First-principles data

Task: estimate the r²SCAN molecular dynamics result for one impact of a neutral 50 eV Ar atom on SiO2 (amorphous, 1.4 free OH/nm²) (incident at 75° from the normal, on a line that passes 1.57 Å from O 0.6 Å below the top and 1.87 Å from O 0.4 Å below the top, slab at 0 K) (remark: one trajectory, not a mean; a learned potential made the glass).
Answer: energy of the most energetic H recoil in the target 0.63 eV